Simulation summary

According to PBEsol, the (100) surface of La6ZnIn (I4/mmm) (10.6 Å film) has an electronic density of states near the Fermi level (within about 0.2 eV) of 1.188 states/eV per atom.

According to TM, a (1 1 0)-oriented CoFe surface (No. 221) (4.0 Å thin film) has an electronic density of states near the Fermi level (within about 0.2 eV) of 0.727 states/eV per atom, a spin polarization near the Fermi level of -59.90 % and a largest local spin magnetic moment μ<sub>spin</sub> of 2.825 Bohr magnetons.

At the r2SCAN level, a (0 0 1)-oriented Zr<sub>2</sub>CoGe surface (No. 11) (20.6 Å thin film) shows an electronic density of states near the Fermi level (within about 0.2 eV) of 0.840 states/eV per atom.

At the LDA level, the (101) surface of Ca4PdAg (P4/mcc) (9.5 Å film) shows an electronic density of states near the Fermi level (within about 0.2 eV) of 0.680 states/eV per atom.

According to PBEsol, a slab cut parallel to the (110) plane of MnNi<sub>2</sub>Al<sub>3</sub> (~8 Å thick) has an electronic density of states near the Fermi level (within about 0.2 eV) of 0.474 states/eV per atom, a spin polarization near the Fermi level of -5.50 % and a largest local spin magnetic moment μ<sub>spin</sub> of 3.021 Bohr magnetons.

At the LDA+U level, a (0 0 1)-oriented inverse trirutile WV<sub>2</sub>O<sub>6</sub> surface (17.2 Å thin film) shows an electronic density of states near the Fermi level (within about 0.2 eV) of 0.189 states/eV per atom and a largest local spin magnetic moment μ<sub>spin</sub> of 1.715 Bohr magnetons.

According to HSE06, Hf<sub>4</sub>AuSnN<sub>2</sub> (No. 187) has an electronic density of states near the Fermi level (within about 0.2 eV) of 0.297 states/eV per atom.

At the HSE06 level, Ti<sub>8</sub>Si (No. 139) shows an electronic density of states near the Fermi level (within about 0.2 eV) of 0.820 states/eV per atom.

According to r²SCAN+D3(BJ), a (1 1 0)-oriented AgCu<sub>7</sub> surface (No. 123) (3.7 Å thin film) has an electronic density of states near the Fermi level (within about 0.2 eV) of 0.305 states/eV per atom.

At the WC level, PtAuBi<sub>2</sub> (No. 166) shows an electronic density of states near the Fermi level (within about 0.2 eV) of 0.452 states/eV per atom and an average v<sub>F</sub> of 9.043 10⁵ m/s.

At the r2SCAN level, the (100) surface of Ta2Sn (I4/mmm) (8.8 Å film) shows an electronic density of states near the Fermi level (within about 0.2 eV) of 0.602 states/eV per atom.

At the BEEF-vdW level, a (11-20)-oriented Pt<sub>2</sub>Cu<sub>3</sub>Al<sub>2</sub> surface (No. 160) (5.5 Å thin film) shows an electronic density of states near the Fermi level (within about 0.2 eV) of 0.403 states/eV per atom.

According to r²SCAN+SOC, a (11-20)-oriented Ti<sub>2</sub>InN surface (No. 160) (7.6 Å thin film) has an electronic density of states near the Fermi level (within about 0.2 eV) of 0.704 states/eV per atom.

According to r2SCAN, CoNi3Cu2 (P3m1) has an electronic density of states near the Fermi level (within about 0.2 eV) of 0.851 states/eV per atom, a spin polarization near the Fermi level of -64.84 % and a largest local spin magnetic moment μ<sub>spin</sub> of 1.971 Bohr magnetons.

According to HSE06, a (1 0 0)-oriented CaSc<sub>2</sub>Pd<sub>2</sub> surface (No. 127) (3.9 Å thin film) has an electronic density of states near the Fermi level (within about 0.2 eV) of 0.723 states/eV per atom.

According to r2SCAN, a (11-20)-oriented Ni<sub>3</sub>AuInBi surface (No. 156) (6.6 Å thin film) has an electronic density of states near the Fermi level (within about 0.2 eV) of 0.688 states/eV per atom.

According to PBEsol, a slab cut parallel to the (100) plane of CaFeNiAs<sub>2</sub> (approximately 8 Å thick, with Bi on the outermost As sites) has an electronic density of states near the Fermi level (within about 0.2 eV) of 0.700 states/eV per atom, a spin polarization near the Fermi level of 1.00 % and a largest local spin magnetic moment μ<sub>spin</sub> of 2.265 Bohr magnetons.

According to BEEF-vdW, Zr<sub>5</sub>Se<sub>4</sub> (No. 87) has an electronic density of states near the Fermi level (within about 0.2 eV) of 0.676 states/eV per atom.

At the AM05 level, a (1 1 0)-oriented FeRh<sub>5</sub>Ga<sub>4</sub> surface (No. 123) (4.2 Å thin film) shows an electronic density of states near the Fermi level (within about 0.2 eV) of 0.699 states/eV per atom and a largest local spin magnetic moment μ<sub>spin</sub> of 3.259 Bohr magnetons.

At the WC level, a slab cut parallel to the (10-10) plane of Ba<sub>2</sub>LaAg<sub>6</sub> (~7 Å slab cut parallel to {11-20} of the hexagonal parent structure, with Au occupying the outermost Ag sites) (remark: doubtful) shows an electronic density of states near the Fermi level (within about 0.2 eV) of 0.679 states/eV per atom.

At the rev-vdW-DF2 level, FeCo<sub>5</sub> (No. 123) shows an electronic density of states near the Fermi level (within about 0.2 eV) of 1.101 states/eV per atom, a spin polarization near the Fermi level of -63.06 % and a largest local spin magnetic moment μ<sub>spin</sub> of 2.397 Bohr magnetons.

According to WC, a slab cut parallel to the (111) plane of platinum (Pt) (~9 Å thick) has an electronic density of states near the Fermi level (within about 0.2 eV) of 1.868 states/eV per atom.

According to MS1, a (1 1 0)-oriented TaAu<sub>2</sub>Cu surface (No. 123) (8.2 Å thin film) has an electronic density of states near the Fermi level (within about 0.2 eV) of 0.682 states/eV per atom.

At the LDA level, a (10-11)-oriented hexagonal magnesium diboride surface (12.7 Å thin film) shows an electronic density of states near the Fermi level (within about 0.2 eV) of 0.246 states/eV per atom.